We ran VASP (RPBE) on Pd on Pt(111) at +1% strain and 150 °C and found that its d-band center is -1.60 eV, its minimum energy change for swapping with a second-layer atom is -0.04 eV, its metal–adsorbate stretching frequency of CO adsorbed atop is 450 cm^-1 and its temperature at which desorption occurs is 451 K.
When the Pt/Os(0001) surface (T = 150 °C) is calculated with our DFT code (PBE), the d-band center is -2.79 eV, the minimum energy change for swapping with a second-layer atom is 0.94 eV, the ΔE_ads(CO) is -1.43 eV, the metal–adsorbate stretching frequency of CO adsorbed atop is 477 cm^-1 and the C–O stretching frequency of atop CO is 2071 cm^-1.